According to DFT (r2SCAN), interstitial W in Al7BN8 (Cm) (an ordered alloy) (remark: this charge state isn't settled) has a tungsten Bader net charge at a total defect charge of -2 of 1.10 e.